Computed values

Calculations on Ra2PdTeO6 (Fm-3m) with HSE06 yield a theoretical band-gap energy of 1.4 eV.